Computed values

Crystal, Space group, System, Theory, Remark, Result
tetragonal (P42/nmc) ZrO2 doped with 9.38 at.% Ti (cation basis), -, "fully relaxed, single Zr29Ti3O64 SQS", PBEsol, the same calculation in r2SCAN+rVV10 missed its lab check, "energy difference from the polar Pca2_1 phase, E − E(Pca2_1) 10.6 meV per formula unit"
"hydroxylated (0001) surface of α-quartz SiO2 (geminal silanols, 9.7 OH/nm²)", -, "ordered monolayer of the silanetriol C10H7F17O3Si (O-H* + R-Si(OH)3 → O-Si(OH)2R* + H2O, R = 1H,1H,2H,2H-perfluorodecyl)", r²SCAN+rVV10 on rev-vdW-DF2 geometries, "not checked against measurements; the silanes aren't cross-linked; a small difference, which magnifies errors", grafting energy per additional molecule between grafting densities of 2.44 and 3.25 nm⁻² (negative = favourable) -0.3 eV
clean α-Al2O3(0001) slab, -, "surface Al atom (bonded to 3 O, and to O of the adsorbate; 0.5 Å above the adsorbate-free surface's top heavy atom) beside intact adsorbed hexafluoroacetylacetone (enol), adsorbed at an areal density of 0.73/nm²", HSE06 ΔSCF on r²SCAN+rVV10 geometries, "its lab check passed, but had no case like this; at best metastable, as a reacted form is lower; a bond of the surface opens", ΔEB(Al 2p3/2) relative to the substrate line 0.39 eV
hydroxylated m-HfO2(-111) with terminal and bridging OH coverages of 2.3 and 2.3 nm⁻², -, "C atom (bonded to 3 H and Si; one of 3 alike) of intact adsorbed SiMe3Cl, adsorbed at an areal density of 0.76/nm²", PBEsol ΔSCF on r²SCAN+rVV10 geometries, "not checked against measurements; at best metastable, as a reacted form is lower", C 1s binding energy shift relative to C bonded to 3 H and one Si in gas-phase SiMe3Cl -0.68 eV
InGaZnO4, P2/m, "Si on Ga's site next to a vacancy of O, with its cations ordered, on the O site with 2 Ga + 2 Zn neighbours at a mean 1.99 Å, net spin 1 μB at charge +2 and 0 μB at charge +1, in a metastable form at charge +2", DD-r²SCAN + one-dimensional multiphonon theory with HSE06 coupling, "one charge is never the lowest (negative U); the pair isn't bound at some charges; other routes probably dominate; depends on where the coupling is taken; such values missed their lab check badly, and real capture can be far faster", "σp (direct multiphonon, 300 K, q = +1) 3.7e-22 cm²"
gaseous Zr(SMe)4, -, name: tetrakis(methanethiolato)zirconium, binary-encounter-Bethe (BEB) theory on Hartree-Fock orbitals with an ωB97M-V threshold, not checked against measurements; Hartree-Fock's electronic state may differ from DFT's, ionization rate constant Kiz for Maxwellian electrons at Te = 2 eV 1.3e-15 m³/s; ionization rate constant Kiz for Maxwellian electrons at Te = 3 eV 8.9e-15 m³/s; ionization rate constant Kiz for Maxwellian electrons at Te = 5 eV 5.1e-14 m³/s; ionization rate constant Kiz for Maxwellian electrons at Te = 10 eV 2.4e-13 m³/s
gas-phase ion-pair formation e⁻ + dmp → CH2NMe2⁻ + C2H4⁺ + e⁻, -, parent molecule: 3-dimethylaminopropyl radical, r²SCAN-D4//ωB97X-D3(BJ), not checked against measurements, reaction threshold energy from thermochemistry at 0 K 11.26 eV
Si, Fd-3m, "brittle cleavage along a (111) sheet of N solutes occupying Si lattice sites, N areal density 1.95 nm⁻², i.e. 1 per 4 in-plane primitive cells, uncharged cell, interlayer spacing 2.36 Å at the cut", r²SCAN, on a k-mesh that may miss the band edges, calculated Eg with the two halves rigidly pulled apart by 2.2 Å 0.00 eV